Simulation summary

1. clean a-HfO2 surface, reaction HfCp(NMe2)3 → Hf(C5H5)(NMe2)2* + NMe2* (HfCp(NMe2)3 = (cyclopentadienyl)tris(dimethylamido)hafnium), 1.19 nm² cell: optB88-vdW//r2SCAN+rVV10 (remark: r2SCAN+rVV10 missed its lab check on barriers; crowded by its periodic images; one patch of a glass that a learned potential made) ΔE‡ (from the adsorbed state) 0.24 eV
2. methylated amorphous SiO2 with 2.8 × 10¹⁴ Si-CH3/cm² and 1.4 × 10¹⁴ OH/cm² (SiOCH model), TiI4 adsorbed on a full inhibitor layer of (dimethylamino)trimethylsilane (bound by SiMe3(NMe2) + H* → SiC3H9* + C2H7N; 0.7 per nm²), 1.45 nm² cell, gas at 10 Pa: transition-state theory on HSE06-D3(BJ)//r2SCAN+rVV10 (remark: not checked against measurements; one patch of a glass that a learned potential made; the slab may have a lower form; with estimated vibrations) log10 of the equilibrium fractional coverage by the intact molecule at 400 °C, ignoring reactions -7.3
3. TiN(100) (clean surface), MoO2Cl2 adsorbed on a full inhibitor layer of 1,3-diisopropylimidazol-2-ylidene (bound by IiPr → C9H15N2* + ½ H2; 1.7 per nm²), less one molecule per cell,, 1.78 nm² cell, gas at 10 Pa: transition-state theory on r2SCAN+rVV10 (remark: not checked against measurements; its electronic state is in doubt; with estimated vibrations) log10 of the equilibrium fractional coverage by the intact molecule at 400 °C, ignoring reactions 0.0
4. Cl(0.5 ML, fourfold hollow)/Cu(100) in a c(2×2) structure, reaction Cl* + MoO2Cl2 → MoO2Cl3* (bound by one of its O in the place of that Cl), 1.01 nm² cell, gas at 10 Pa: transition-state theory on rev-vdW-DF2//r2SCAN+rVV10 (remark: this method missed its lab check on sticking probabilities; a higher saddle may lie on the way; the product can fall back, so it assumes a further step that takes 1 s; the product is barely a minimum; the saddle may be that of another motion; with estimated vibrations) log10 of the site-normalized net reaction rate in s⁻¹ at 150 °C, with competing channels neglected -19.4, log10 of the site-normalized net reaction rate in s⁻¹ at 250 °C, with competing channels neglected -18.1, log10 of the site-normalized net reaction rate in s⁻¹ at 350 °C, with competing channels neglected -17.1, log10 of the site-normalized net reaction rate in s⁻¹ at 450 °C, with competing channels neglected -16.5